Computed values

## RbS4I (#216)
RPBE results
average volume per atom: 43.7 Å^3/atom

## HfNiGeSi (#31), ε_biax = -2.4% in the (010) plane
AM05 results
density of electronic states g(E) within roughly 0.2 eV on either side of the Fermi level: 0.248 states/eV per atom